[a learned potential, at 300 K with vibrations, on a structure that the potential relaxed and DFT didn't] FeCo6 [R-3]: volume at 300 K from a machine-learned potential including vibrational effects = 11.10 Å³ per atom
[HSE06] LiBe4P3 [R-3m]: heat of formation = -0.44 eV/atom
[r²SCAN+rVV10] Mg4ZnIn3 [P4/mmm]: compression modulus = 51 GPa
[r2SCAN] Th2N2S [P-3m1]: aa component of the lattice thermal conductivity tensor at 300 K (BTE with r2SCAN force constants) = 20.27 W/mK, phonon thermal conductivity along b at 300 K from r²SCAN Boltzmann transport calculations = 20.27 W/mK, κL along c at 300 K (r2SCAN-BTE) = 10.51 W/mK, cutoff MFP giving half of the total lattice thermal conductivity at 300 K by the BTE with the r2SCAN meta-GGA = 74.6 nm, isotope-pure κph at T = 300 K, averaged over directions (BTE, r2SCAN) = 17.04 W/mK, four-phonon scattering fraction for heat-carrying modes at 300 K from the Boltzmann transport equation with r2SCAN = 4.0 %
[r2SCAN] ZnScGaO4 [P4122]: direction-averaged CLTE at 300 K (full QHA with r2SCAN) = 7.1 ppm/K, degree of cancellation of the positive thermal expansivity contribution by negative-γ phonon modes at T = 300 K (r2SCAN meta-GGA) = 2 %
[Boltzmann equation in PET-OMat, on a structure that the potential relaxed and DFT didn't] NiSnBr6 [P-31c], temperature: 300 (remark: without scattering by spins): direction-averaged lattice thermal conductivity at 300 K from the phonon BTE with a machine-learning interatomic potential = 2.34 W/mK, MLIP-BTE lattice thermal conductivity κL in the best-conducting direction at 300 K = 3.46 W/mK, isotopically pure mean κL at 300 K (MLIP, BTE) = 2.35 W/mK
[r²SCAN+rVV10] inverse perovskite Ti3InN: V/N = 14.6 Å³ per atom
[r2SCAN] LiSn4Se8(111) surface [F-43m]: E_surf = 0.19 J/m²
[r2SCAN] PdGa2 [Fm-3m]: cutoff MFP giving half of the total lattice thermal conductivity at 300 K by the BTE with the r2SCAN meta-GGA = 4.0 nm, four-phonon scattering fraction for heat-carrying modes at 300 K from the Boltzmann transport equation with r2SCAN = 18.9 %
[r2SCAN] CuGeAsSe [Pmn21], temperature: 300: four-phonon scattering fraction for heat-carrying modes at 300 K from the Boltzmann transport equation with r2SCAN = 12.3 %, cutoff MFP giving half of the total lattice thermal conductivity at 300 K by the BTE with the r2SCAN meta-GGA = 174.0 nm
[Ziman's formula (on r²SCAN's electron-phonon coupling, with PBEsol's spin-orbit correction)] Al2Hf5N3 [R-3m]: relative increase in electron-phonon resistivity with temperature at 300 K in r²SCAN (spin-orbit correction included, if any) = 0.403 % per K
[DD-r²SCANH with spin-orbit coupling] ordered CdSe0.25S0.75 [Pmn21]: calculated bandgap energy = 2.44 eV
[r2SCAN] Y4RuIn3 [Im-3m]: magnetic moment = 0.00 μ_B/atom
[r2SCAN] Zr3Mn4Ge4 [Immm]: largest atomic magnetic moment = 3.31 Bohr magnetons, magnetisation μ0M = 0.00 T, absolute value of the spin polarization at EF = 0.00 %, lowest energy among non-FM spin configurations, referenced to FM = -78 meV per magnetic atom
[r2SCAN] CaCdGe [P-62m] (remark: only rough, in a semimetal): intermediate principal plasma energy normalized to the largest = 0.73
[r²SCAN's bands fitted to HSE06's (with spin-orbit coupling)] Ba4In6O13 [Iba2]: SOC-included HSE06 gap of the input bands = 1.65 eV
[rev-vdW-DF2] SrO3 [P-421m]: V/N = 12.5 Å³ per atom
[r2SCAN] CaMg4Ag2 [P42/mnm]: shear modulus = 20 GPa, elastic modulus (E) = 53 GPa
[an optimally tuned hybrid (PBE-based)] wurtzite magnesium telluride: SR exact-exchange weight from optimal tuning = 43.3 %, mean-square spread of the Wannier orbital chosen for optimal tuning = 2.91 Å²
[r2SCAN] In2SnSe [I-42d]: compression modulus = 40 GPa
[AMSET without the carriers' screening of phonons (r²SCAN's bands fitted to HSE06's, with spin-orbit coupling)] CuBe2GaS4 [I-42m]: μh (AMSET, 600 K) = 17 cm²/Vs, (S²σ)_max for hole doping (AMSET, T = 600 K) = 13.6 μW/(cm K²), p-type Seebeck coefficient S (10¹⁹ cm⁻³, 600 K, AMSET) = 456 uV/K, dimensionless figure of merit at 600 K, optimized over hole concentration, for an assumed phonon thermal conductivity = 0.56, AMSET-calculated p-type mobility at 600 K along the axis with the second-highest mobility = 17 cm²/Vs, Fröhlich scattering rate for holes in the pristine material at 600 K = 112.8 per ps
[r2SCAN] PdBi(21-30) surface [P63/mmc]: E_vac − EF = 4.33 eV
[r2SCAN] ScTi2Al5 [I4/mmm]: ρ = 3.44 g cm⁻³, ΔE vs. competing phases = 22 meV atom⁻¹, E_coh = 4.38 eV/atom, D(EF) = 0.54 per eV per atom
[HSE06+D3] ScSbS3 [Pnma]: heat of formation = -1.26 eV/atom
[r2SCAN] LaMgAl3 [I4mm]: V/N = 22.5 Å³ per atom
[r2SCAN] aluminum orthovanadate (AlVO4) [P-1]: static dielectric constant = 8.7
[HSE06] tricalcium dinitride (Ca3N2) [R-3c]: lattice thermal conductivity κa at 300 K (Boltzmann transport, HSE06 hybrid functional) = 7.18 W/mK, b-axis lattice thermal conductivity at 300 K (HSE06, phonon BTE) = 7.18 W/mK, c-axis κl at T = 300 K obtained by solving the BTE at the HSE06 level = 8.49 W/mK, mean free path above which phonons carry half of the heat at 300 K (Boltzmann transport, HSE06) = 32.9 nm, HSE06-BTE average κ_lat at 300 K with no isotope scattering = 7.70 W/mK, fraction of the scattering of heat-carrying phonons arising from four-phonon (4ph) processes in an HSE06 Boltzmann transport calculation at 300 K = 3.5 %
[HSE06+D3] NaAlS2 [I-42d]: magnetic moment = 0.00 μ_B/atom
[r²SCAN+rVV10] CuAlSnSe4 [I-4]: shear modulus = 24 GPa, elastic modulus (E) = 60 GPa
[HSE06] MgPt3O6 [Cmmm]: calculated direct gap Eg^dir = 1.41 eV, ρ = 10.60 g cm⁻³, ΔE vs. competing phases = -50 meV atom⁻¹
[r2SCAN] FeIr4Al5 [P4/mmm]: heat of formation = -0.89 eV/atom
[perturbation theory (r²SCAN)] ordered InAs0.5P0.5 [I-42d]: ε∞ (AMSET input) = 11.0